Calculated properties

## Ba2Y2O5 in P2_1/c, in the Ba2Bi2O5 lattice
PBEsol results
remark: doubtful: a control may not isolate what it is meant to, or may not be quite as described
threshold energy for strong absorption (10 per micrometer): 4.213 eV
R(589 nm): 14.14 %
589 nm refractive index: 2.205
193 nm refractive index: 2.313
optical extinction coefficient at a wavelength of 193 nm: 1.391

## YLuC3N6 in Cm, on the lattice of YScC3N6
HSE06 results
threshold energy for strong absorption (10 per micrometer): 5.022 eV
R(589 nm): 13.42 %
589 nm refractive index: 2.156
optical extinction coefficient at a wavelength of 589 nm: 0.000
193 nm refractive index: 2.614
optical extinction coefficient at a wavelength of 193 nm: 1.054

## PbGe3Te4 in R3m
QSGW results
threshold energy for strong absorption (10 per micrometer): 1.264 eV
R(589 nm): 53.30 %
589 nm refractive index: 5.124
optical extinction coefficient at a wavelength of 589 nm: 2.527
193 nm refractive index: 0.846
optical extinction coefficient at a wavelength of 193 nm: 1.991

## BaSiF6 in R-3
r2SCAN results
threshold energy for strong absorption (10 per micrometer): 9.471 eV
R(589 nm): 3.485 %
589 nm refractive index: 1.459
optical extinction coefficient at a wavelength of 589 nm: 0.000
193 nm refractive index: 1.538
optical extinction coefficient at a wavelength of 193 nm: 0.000

## α-TeO2, biaxial ε∥ = +3%, (001) plane
WC results
threshold energy for strong absorption (10 per micrometer): 3.143 eV
R(589 nm): 21.04 %
589 nm refractive index: 2.695
optical extinction coefficient at a wavelength of 589 nm: 0.000
193 nm refractive index: 2.027
optical extinction coefficient at a wavelength of 193 nm: 1.453
measured: unstrained TeO2 (P41212): refractive index = 2.26 (at 633 nm)

## NiAs-type BaO in P6_3/mmc, (11-20) plane strained biaxially by -2.4%, remaining dimensions unchanged
PBEsol results
threshold energy for strong absorption (10 per micrometer): 3.727 eV
R(589 nm): 16.48 %
589 nm refractive index: 2.367
optical extinction coefficient at a wavelength of 589 nm: 0.000
193 nm refractive index: 2.429
optical extinction coefficient at a wavelength of 193 nm: 1.032
measured: unstrained BaO (cubic, Fm-3m): refractive index = 1.9841 (single crystal, at 589 nm, 298 K)

## Zr2HfS2Se4 in P3m1, biaxial ε∥ = -0.75%, (0001) plane
r2SCAN+rVV10 results
threshold energy for strong absorption (10 per micrometer): 1.609 eV
R(589 nm): 43.11 %
589 nm refractive index: 3.831
optical extinction coefficient at a wavelength of 589 nm: 1.897
193 nm refractive index: 1.917
optical extinction coefficient at a wavelength of 193 nm: 2.141

## rhombohedral double perovskite Ba2BiTaO6, P = 4 GPa
r2SCAN results
threshold energy for strong absorption (10 per micrometer): 3.569 eV
R(589 nm): 16.70 %
589 nm refractive index: 2.382
optical extinction coefficient at a wavelength of 589 nm: 0.000
193 nm refractive index: 2.047
optical extinction coefficient at a wavelength of 193 nm: 1.578

## CaCu3InS4 in Ama2
HSE06 results
threshold energy for strong absorption (10 per micrometer): 2.850 eV
R(589 nm): 23.76 %
589 nm refractive index: 2.901
optical extinction coefficient at a wavelength of 589 nm: 0.021
193 nm refractive index: 2.406
optical extinction coefficient at a wavelength of 193 nm: 1.470

## Ba2SnO2Se2 in P2_1/m
PBEsol results
threshold energy for strong absorption (10 per micrometer): 2.360 eV
R(589 nm): 25.62 %
589 nm refractive index: 3.039
optical extinction coefficient at a wavelength of 589 nm: 0.176
193 nm refractive index: 1.905
optical extinction coefficient at a wavelength of 193 nm: 1.536

## scrutinyite-type SnO2, biaxial ε∥ = -1.5%, (100) plane
PBEsol results
threshold energy for strong absorption (10 per micrometer): 3.495 eV
R(589 nm): 15.49 %
589 nm refractive index: 2.285
optical extinction coefficient at a wavelength of 589 nm: 0.151
193 nm refractive index: 2.203
optical extinction coefficient at a wavelength of 193 nm: 0.721
measured: unstrained SnO2 (cassiterite, P42/mnm): refractive index = 2.03 (at 589 nm, mean index, natural mineral)

## La3Cu3Sb4 in I-43d
r2SCAN results
threshold energy for strong absorption (10 per micrometer): 1.277 eV
R(589 nm): 50.24 %
589 nm refractive index: 4.363
optical extinction coefficient at a wavelength of 589 nm: 2.513
193 nm refractive index: 1.203
optical extinction coefficient at a wavelength of 193 nm: 2.126

## TlRbK2Cl4 in P2/m
HSE06 results
threshold energy for strong absorption (10 per micrometer): 5.551 eV
R(589 nm): 6.099 %
589 nm refractive index: 1.656
optical extinction coefficient at a wavelength of 589 nm: 0.000
193 nm refractive index: 2.078
optical extinction coefficient at a wavelength of 193 nm: 0.517

## Li9NSe3 in Pm-3m
HSEsol results
threshold energy for strong absorption (10 per micrometer): 4.608 eV
R(589 nm): 13.94 %
589 nm refractive index: 2.191
optical extinction coefficient at a wavelength of 589 nm: 0.000
193 nm refractive index: 2.682
optical extinction coefficient at a wavelength of 193 nm: 2.000

## Hf2ZrSnO8 in P-42m
PBEsol results
threshold energy for strong absorption (10 per micrometer): 4.281 eV
R(589 nm): 15.92 %
589 nm refractive index: 2.328
optical extinction coefficient at a wavelength of 589 nm: 0.000
193 nm refractive index: 2.412
optical extinction coefficient at a wavelength of 193 nm: 1.055

## CdPbMg2O4 in Pmm2
rev-vdW-DF2 results
threshold energy for strong absorption (10 per micrometer): 2.395 eV
R(589 nm): 20.53 %
589 nm refractive index: 2.653
optical extinction coefficient at a wavelength of 589 nm: 0.101
193 nm refractive index: 1.747
optical extinction coefficient at a wavelength of 193 nm: 1.238

## AgAlTiSe4 in I-4
PBEsol results
threshold energy for strong absorption (10 per micrometer): 1.585 eV
R(589 nm): 35.27 %
589 nm refractive index: 3.432
optical extinction coefficient at a wavelength of 589 nm: 1.251
193 nm refractive index: 1.779
optical extinction coefficient at a wavelength of 193 nm: 1.683

## Tl4CdHgSi2Se8 in P-42m, in the Tl4CdHgSi2Te8 lattice
MVS results
threshold energy for strong absorption (10 per micrometer): 2.415 eV
R(589 nm): 25.13 %
589 nm refractive index: 2.999
193 nm refractive index: 1.691
optical extinction coefficient at a wavelength of 193 nm: 1.574

## wurtzite GaAs in P6_3mc, shear strain of +3.6% between the [0001] and [1-100] directions
PBEsol results
threshold energy for strong absorption (10 per micrometer): 1.936 eV
R(589 nm): 40.32 %
589 nm refractive index: 4.362
optical extinction coefficient at a wavelength of 589 nm: 0.694
193 nm refractive index: 1.011
optical extinction coefficient at a wavelength of 193 nm: 2.541
measured: unstrained GaAs (F-43m): refractive index = 3.4 (infrared)

## CdMg3Te4 in Pmm2
mBJ results
threshold energy for strong absorption (10 per micrometer): 3.471 eV
R(589 nm): 17.69 %
589 nm refractive index: 2.452
optical extinction coefficient at a wavelength of 589 nm: 0.000
193 nm refractive index: 2.155
optical extinction coefficient at a wavelength of 193 nm: 2.227

## SrBiO3 in C2/m
mBJ results
threshold energy for strong absorption (10 per micrometer): 1.528 eV
R(589 nm): 23.06 %
589 nm refractive index: 1.300
optical extinction coefficient at a wavelength of 589 nm: 1.212
193 nm refractive index: 2.124
optical extinction coefficient at a wavelength of 193 nm: 0.766

## AgSbS2 in Pnma, P = 3 GPa
PBEsol results
threshold energy for strong absorption (10 per micrometer): 1.603 eV
R(589 nm): 46.82 %
589 nm refractive index: 4.657
optical extinction coefficient at a wavelength of 589 nm: 1.740
193 nm refractive index: 1.691
optical extinction coefficient at a wavelength of 193 nm: 2.027

## PtSi2O4 in P2_1/c
evGW@r2SCAN results
threshold energy for strong absorption (10 per micrometer): 4.649 eV
R(589 nm): 14.04 %
589 nm refractive index: 2.198
optical extinction coefficient at a wavelength of 589 nm: 0.000
193 nm refractive index: 2.475
optical extinction coefficient at a wavelength of 193 nm: 0.567

## La2Ti2O5Se2 in I4/mmm, in the La2Hf2O5Se2 lattice
r2SCAN results
threshold energy for strong absorption (10 per micrometer): 2.514 eV
R(589 nm): 22.68 %
589 nm refractive index: 2.798
optical extinction coefficient at a wavelength of 589 nm: 0.225
193 nm refractive index: 1.873
optical extinction coefficient at a wavelength of 193 nm: 1.499

## KIF6 in R-3m
r2SCAN results
threshold energy for strong absorption (10 per micrometer): 4.162 eV
R(589 nm): 6.747 %
589 nm refractive index: 1.702
optical extinction coefficient at a wavelength of 589 nm: 0.000
193 nm refractive index: 1.593
optical extinction coefficient at a wavelength of 193 nm: 0.000

## spinel Si3N4, biaxial ε∥ = +3%, (111) plane
TM results
threshold energy for strong absorption (10 per micrometer): 5.415 eV
R(589 nm): 16.70 %
589 nm refractive index: 2.382
optical extinction coefficient at a wavelength of 589 nm: 0.000
193 nm refractive index: 3.147
optical extinction coefficient at a wavelength of 193 nm: 0.515
measured: unstrained Si3N4 (amorphous): refractive index = 2.02 (at 633 nm)

## CaTiP2O8 in C2/m, biaxial ε∥ = +1.2%, (100) plane
CAM-B3LYP results
threshold energy for strong absorption (10 per micrometer): 7.747 eV
R(589 nm): 5.958 %
589 nm refractive index: 1.646
optical extinction coefficient at a wavelength of 589 nm: 0.000
193 nm refractive index: 1.839
optical extinction coefficient at a wavelength of 193 nm: 0.000

## CO2 in P42/mnm, at 4 GPa
DSH results
remark: doubtful: the result may have an error that comes from the set-up or the analysis
threshold energy for strong absorption (10 per micrometer): 13.07 eV
R(589 nm): 3.818 %
589 nm refractive index: 1.486
193 nm refractive index: 1.547
measured: CO2 (solid, Pa-3) at ambient pressure: refractive index = 1.41 (at 589 nm)

## Ca2OsBiO6 in R-3
HSE06 results
threshold energy for strong absorption (10 per micrometer): 2.660 eV
R(589 nm): 19.93 %
589 nm refractive index: 2.612
193 nm refractive index: 2.262
optical extinction coefficient at a wavelength of 193 nm: 1.151

## BeHg3S4 in P-43m
HSE06 results
threshold energy for strong absorption (10 per micrometer): 2.938 eV
R(589 nm): 20.25 %
589 nm refractive index: 2.624
193 nm refractive index: 2.612
optical extinction coefficient at a wavelength of 193 nm: 1.065

## Au4TeSeS6 in P1
r2SCAN results
threshold energy for strong absorption (10 per micrometer): 1.702 eV
R(589 nm): 36.67 %
589 nm refractive index: 3.486
optical extinction coefficient at a wavelength of 589 nm: 1.376
193 nm refractive index: 1.970
optical extinction coefficient at a wavelength of 193 nm: 1.624

## SbTeBr in P3m1
rev-vdW-DF2 results
threshold energy for strong absorption (10 per micrometer): 1.593 eV
R(589 nm): 48.32 %
589 nm refractive index: 5.019
optical extinction coefficient at a wavelength of 589 nm: 1.619
193 nm refractive index: 0.747
optical extinction coefficient at a wavelength of 193 nm: 1.176